Calculated properties

hexagonal Li2Ba2AsBi [P-6m2, No. 187] | r2SCAN (remark: doubtful) | electron effective mass 0.39 m_e
orthorhombic NaAgIn2Se4 [Fmm2, No. 42] | PET-MAD-S 1.6 (machine-learned potential) | volume 29.0 Å³/atom
cubic VPd7 [Fm-3m, No. 225] | OFR2 | density of states within about 0.2 eV of the Fermi level 1.480 states/eV per atom | spin polarisation near the Fermi level 38.17 % | largest spin moment on one atom 1.813 μB
monoclinic AsCl5 [C2/m, No. 12], at 0.5 GPa | GW (G0W0 from r2SCAN) | calculated smallest direct gap 3.081 eV
tetragonal La2RuTiO6 [P4/mmm, No. 123] | PBEsol | density of states within about 0.2 eV of the Fermi level 0.293 states/eV per atom
triclinic MgGa2SSe3 [P1, No. 1], +2% uniaxial strain along [001], other dimensions held | mTASK | calculated smallest direct gap 3.794 eV
MgPd4Zn2Ga [Cmmm], at 8 GPa | r2SCAN | calculated band gap 0.00 eV
tetragonal Y2Cu4As5 [I4/mmm, No. 139], +0.8% uniaxial strain along [110] | PBEsol | density of states within about 0.4 eV of the Fermi level 0.303 states/eV per atom | energy relative to the unstrained cell 0.446 meV/atom | uniaxial stress, positive in tension 0.959 GPa
tetragonal SrCu2SiS4 [P-42c, No. 112], at 4.5 GPa | PET-OMat-S (machine-learned potential) | volume 20.2 Å³/atom
monoclinic Cl [P2_1/c, No. 14] | G0W0+BSE | binding energy of the lowest direct exciton 2.075 eV | energy of the lowest bright exciton 4.196 eV
Al8P5As3 [Amm2], Amm2 order with 54% unlike pairs | MACE-MPA-0 (machine-learned potential) | formation energy -0.57 eV/atom
TaCoSi [R-3m] | r2SCAN | elastic constant C33 343.3 GPa | elastic constant C44 103.4 GPa | Poisson's ratio (Hill average) 0.282 | longitudinal speed of sound in a polycrystal 5.786 km/s | transverse speed of sound in a polycrystal 3.190 km/s | elastic Debye temperature 428.5 K
YCo2B2 [I4/mmm], on the lattice of YCo2P2 | HSE12s | calculated band gap 0.00 eV
rhombohedral CdHgSeTe [R3m, No. 160] | PET-OMat-S+D3(BJ) (machine-learned potential) (remark: without LO-TO splitting) | highest zone-center phonon 174 cm-1
monoclinic FeSbTe [P2_1/c, No. 14], +2.25% uniaxial strain along [100] | PBEsol | hole mass (harmonic mean over directions) 0.625 m_e | energy relative to the unstrained cell 6.023 meV/atom | uniaxial stress, positive in tension 4.342 GPa
tetragonal MgMnSi [P4/nmm, No. 129], +1.2% uniaxial strain along [001] | PET-OMat-S (machine-learned potential) | volume 15.6 Å³/atom